Calculated properties

Formula; Case; Theory; Valence band maximum below the vacuum level [eV]
Ag2O; film, in (111) orientation,, ca. 11 Å thick, outermost oxygen exchanged for sulfur; GGA-PBEsol; 5.2